We ran SevenNet-0 (machine-learned potential) on Zr4SnPN2 in P-6m2 (remark: without LO-TO splitting) and found that its highest zone-center phonon frequency is 399 cm⁻¹.
We ran DFT-PBEsol on the barium hafnium selenide BaHfSe3 in Cmcm (remark: without LO-TO splitting) and found that its highest zone-center phonon frequency is 232 cm⁻¹.
When TiRuRhZn in F-43m is calculated with DFT-PBEsol (remark: without LO-TO splitting), the highest zone-center phonon frequency is 218 cm⁻¹.
We ran PET-OMat-S (machine-learned potential) on the tantalum tungsten boride Ta2WB2 in P4/mbm (remark: without LO-TO splitting) and found that its highest zone-center phonon frequency is 585 cm⁻¹.